Compound & Space group & System & Functional & Result \\
\hline
orthorhombic IrNiGe$_2$ & Pmc2$_1$ & neutral Ge vacancy ($\mathrm{V_{Ge}}$) (next to 2 Ge, 4 Ir and 2 Ni), 32 atoms/cell & r²SCAN+SOC & density of states within about 0.4 eV of the Fermi energy 0.377 states/eV per atom \\
rhombohedral PtPbBi$_6$I$_{12}$ & R$\bar{3}$ & Te incorporated on the I sublattice ($\mathrm{Te_{I}}$) (3-fold site), 1 out of 24 & r²SCAN+rVV10 & substitution energy 1.2 eV \\